HfNBr, sheet, +3% biaxial strain in its plane; DFT (PBEsol) (remark: without LO-TO splitting); highest-frequency Γ mode without LO–TO splitting: 607 1/cm
ZrCl, sheet; DFT (PBEsol) (remark: without LO-TO splitting); highest-frequency Γ mode without LO–TO splitting: 305 1/cm
NaCl-type yttrium antimonide; DFT (PBE) (remark: without LO-TO splitting); highest-frequency Γ mode without LO–TO splitting: 159 1/cm
rutile-type zirconia, +3.6% equibiaxial strain in (001); DFT (PBEsol) (remark: without LO-TO splitting); highest-frequency Γ mode without LO–TO splitting: 708 1/cm [expt.: unstrained ZrO2 (monoclinic, P21/c): highest zone-centre phonon = 757 cm⁻¹ (highest Raman-active mode, Raman spectroscopy)]
trigonal GaScN2 (space group P3m1, #156), at the lattice parameters of GaAlN2; DFT (PBEsol) (remark: without LO-TO splitting); highest-frequency Γ mode without LO–TO splitting: 753 1/cm
hexagonal Sc2ZnSnO6 (space group P-6m2, #187); rigid-ion Morse (force field) (remark: without LO-TO splitting); highest-frequency Γ mode without LO–TO splitting: 752 1/cm
CuAl (space group Pm-3m); DFT (PBEsol) (remark: without LO-TO splitting); highest-frequency Γ mode without LO–TO splitting: 254 1/cm
orthorhombic Ti2GaAl (space group Cmmm, #65), uniaxially strained by +0.75% along [010]; DFT (PBE) (remark: without LO-TO splitting); highest-frequency Γ mode without LO–TO splitting: 327 1/cm
VTi2MoSi8 (space group P4/mmm); PET-OMat-S (machine-learned potential) (remark: without LO-TO splitting); highest-frequency Γ mode without LO–TO splitting: 365 1/cm
rhombohedral MgGeSSe (space group R3m, #160); DFT (PBE) (remark: without LO-TO splitting); highest-frequency Γ mode without LO–TO splitting: 249 1/cm
In3GaSe3S (space group P3m1), -1.5% biaxial strain in the (0001) plane; r2SCAN+rVV10 (remark: without LO-TO splitting); highest-frequency Γ mode without LO–TO splitting: 293 1/cm
rhombohedral CsTlPtCl3Br3 (space group R3m, #160); DFT (PBE) (remark: without LO-TO splitting); highest-frequency Γ mode without LO–TO splitting: 300 1/cm